Calculated properties

Compound  Space group  System  measured  Theory  Remark  Result
W2GeSi3  Amm2  (010) surface, 9.1 Å film  -  LDA  -  N(E) within ~0.2 eV of E_F 0.525 states/eV per atom
rhombohedral AlInMgO4 (11-20) surface  R3m  8.2-Å-thick slab  -  PBE  -  conduction band minimum below the vacuum level 3.69 eV
orthorhombic SrBaO4  Pmn2_1  -  -  HSE06@PBE  -  calculated VBM–CBM gap 4.37 eV
rhombohedral NiCo3Si4  R3  Si-site Al (next to 6 Co, 1 Ni and 6 Si), 25% Al doping  -  LDA  doubtful: the average over energy may be far from the value at the Fermi level itself, and can even change the other way  N(E) within ~0.4 eV of E_F 0.419 states/eV per atom
trigonal Al3InN4  P3m1  neutral In-site vacancy, supercell of 32 atoms  -  PBE+D3  doubtful: the moment doesn't fit the electron count, so bands are partly filled on this k-mesh  M_tot per cell 2.266 Bohr magnetons; highest spin moment of any atom 0.528 Bohr magnetons
rhombohedral GeSb2Te4  R3m  Ge-site Ag, 1/4 substitution  -  rev-vdW-DF2  -  substitution energy E_sub 0.34 eV
MgCd2Co3O6  Cm  -  -  PBEsol  -  calculated VBM–CBM gap 0.00 eV
trigonal GaIn3N4  P3m1  neutral In-site vacancy (site 1 of 3), 32-atom supercell, elemental reference states  -  PBE  doubtful  defect formation energy 5.88 eV
monoclinic Al4CuNiPt2  C2  Pt-site Ga (next to 8 Al, 2 Cu, 1 Ni and 3 Pt), 1/8 substitution  -  PBE  -  N(E) within ~0.4 eV of E_F 0.298 states/eV per atom
CdI2-type MgBr2  -  -  band gap 8.2 eV  HSE06  -  calculated min. direct gap 5.584 eV
monoclinic InCuSSe (010) surface  Cc  4.0-Å-thick slab  -  revPBE+D3(BJ)  -  ionization potential 5.20 eV
rhombohedral TaSiC2 (11-20) surface  R3m  9.6-Å-thick slab  -  r²SCAN  -  N(E) within ~0.2 eV of E_F 0.207 states/eV per atom